DFT results

With TASK, we obtain for V_O near the Si4O5N2/Si(001) interface (1.3 Å from interface 2 in a-Si4O5N2, coordinated by 2 Si) (remark: one site in one model; the same calculation in HSE06 missed its lab check) an effective correlation energy U_eff at charge state +1 of -1.59 eV.
Calculations on N occupying the oxygen site in a-InGaZnO4 cooled from the melt at 3 K/ps (O site originally coordinated by Ga (1.84 Å) and two In (2.06 and 2.12 Å)) with HSE06 (relaxed in HSE06) (remark: a learned potential made the glass; not checked against measurements, and a related check on crystals missed; one site in one model) yield an effective correlation energy U_eff of 0.24 eV.
With HSE06 hybrid DFT, we obtain for interstitial C near the interface of SiO2 on 4H-SiC(11-20) (0.8 Å into the amorphous SiO2 from interface 1, bonded to 1 C + 1 O at charge +2, bonded to 1 C + 1 O + 1 Si at charge 0) (remark: one site in one model; this method missed its lab check) an effective correlation energy U_eff at charge state +1 of -1.36 eV.
Calculations on O interstitial in amorphous In-Ga-Zn-O (In:Ga:Zn = 10:1:1) (at a site where it rests at charge 0 as a peroxide ion, with O bonded to In at 2.24 Å, Ga at 2.26 Å, In at 2.27 Å, and O bonded to In at 2.14 Å, In at 2.29 Å) with DD-PBE0 (remark: a learned potential made the glass; not checked against measurements, and a related check on crystals missed; a single hole may be bound too weakly; one site in one model) yield an effective correlation energy U_eff of -0.67 eV.